r2SCAN+rVV10 with HSE06 band edges run on K2Pt(111) [Fm-3m]/MoSe2(0001) [P63/mmc] heterojunction finished: valence offset (film less substrate) = 0.978 eV, conduction offset (film less substrate) = 1.40 eV